First-principles data

the study of doping limits (r²SCAN+rVV10, against HSE06's band edges) predicts that CuCd2AlTe4 (Pmn21) has a n-type doping limit below the conduction-band bottom of 0.98 eV and a p-type doping limit above the valence-band top of 0.23 eV.

r2SCAN predicts that a (1 1 -1) slab of Ag₃P₁₁ (Cm) (remark: may be polar) has a surface energy of 0.49 J/m2.

r²SCAN+U gives Ni₈La₁₅O₃₂ (Cm) (remark: the magnetic order is undecided) a net magnetic moment of 0.24 μB/atom.

r2SCAN predicts that La₄O₄Se₃ (Amm2) has a density-of-states mass of the electrons of 0.80 mₑ, a density-of-states mass of the holes of 3.55 mₑ, an electrons' least distance to the next band, among the states near their edge of 1.24 eV, an electron mass in the lightest direction of 0.10 mₑ, an electron mass in the heaviest direction of 3.30 mₑ and a distance from the electrons' edge to the other spin's of 0.00 eV.

r²SCAN+U with 5 eV on Ni gives a (1 1 1) slab of barium nickel tungstate (Ba₂NiWO₆) (Fm-3m) (on: anion, u: Ni 5) an adsorption energy of H on an anion of -0.43 eV.

r²SCAN+rVV10 gives MnHgCl₄ (R-3m) (remark: the magnetic order is undecided) a largest atomic moment of 4.48 μB, a magnetisation of 0.40 T and a lead of parallel spins over the best other order of 0.0 meV per magnetic atom.

r2SCAN gives the (0001) surface of In15SnO24 (R-3) an adsorption energy of whole H2 in r2SCAN of -0.06 eV.

r²SCAN with spin-orbit coupling gives In₂Ba₃O₆ (I4/mmm) a spin splitting at the valence edge in r2SCAN of 0.000 meV, a linear coefficient of the valence edge's spin splitting in r2SCAN of 0.00 eV Å, a share of Rashba's pattern in the valence edge's spins in r2SCAN of 0.00 %, a spin splitting at the conduction edge in r2SCAN of 0.000 meV and a linear coefficient of the conduction edge's spin splitting in r2SCAN of 0.00 eV Å.

r2SCAN gives a (11-21) slab of MnHfGe (P-62m) an adsorption energy of whole H2 in r2SCAN of -0.36 eV.

r2SCAN predicts that Er2Ni2In (P4/mbm) (remark: 4f moments left out) has a net magnetic moment of 0.00 μB/atom.

r²SCAN+rVV10 gives Ga₃₁NiSb₂₄As₈ (Cm) a volume of 26.7 Å³/atom.

r2SCAN predicts that AlCo₂Ge₂ (P-3m1) has a volume of 13.2 Å³/atom.

r2SCAN predicts that HfTaC2 (R-3m) has a volume of 11.7 Å³/atom.

r2SCAN predicts that a (1 1 1) slab of NiVB (Cmcm) (NSP calculation) has a surface energy of 2.83 J/m2.

r2SCAN predicts that MoGa₂₄B₇N₃₂ (P1) (remark: the magnetic order is undecided) has a largest atomic moment of 1.61 μB, a magnetisation of 0.05 T and a lead of parallel spins over the best other order of 0.0 meV per magnetic atom.

r2SCAN predicts that Sm3Fe2Ge7 (Cmmm) has a volume of 19.2 Å³/atom.

r2SCAN predicts that AuTb₃O₆ (P-1) (remark: 4f moments left out) has a net magnetic moment of 0.00 μB/atom.

r2SCAN predicts that Ta3Be2 (P4/mbm) has a net magnetic moment of 0.00 μB/atom.

r2SCAN gives Cs2MgBr4 (Pnma) a density of 3.59 g/cm³, an energy above competing phases of 6 meV/atom and a cohesive energy of 3.13 eV/atom.

r2SCAN gives Nb48C16As (P1) (no spin) a formation energy of -0.33 eV/atom.

HSE06, as a correction to r²SCAN+rVV10 gives a (01-12) slab of SnPdF₆ (R-3) an ionisation energy by HSE06 of 9.90 eV and an electron affinity by HSE06 at the most stable face of 5.67 eV.

the study of a defect (r²SCAN, along one configuration coordinate) predicts that Ru at the P position in Cu₃PSe₂S₂ (Pmn2₁) has a width of the defect's emission band at half its height, at 300 K of 0.11 eV.

r2SCAN gives Hf₂YN₃ (P-3m1) a density of 10.87 g/cm³, an energy above competing phases of 16 meV/atom, a cohesive energy of 7.14 eV/atom and a states at Fermi level of 0.25 per eV per atom.

a hydrogen-like model (on r²SCAN's band mass) gives an interstitial Cu atom in TaSnO₃ (C2) (remark: a hydrogen-like estimate) a defect's donor level, below the conduction-band bottom of 0.00 eV and a defect's deepest level, from the nearer band edge of 0.01 eV.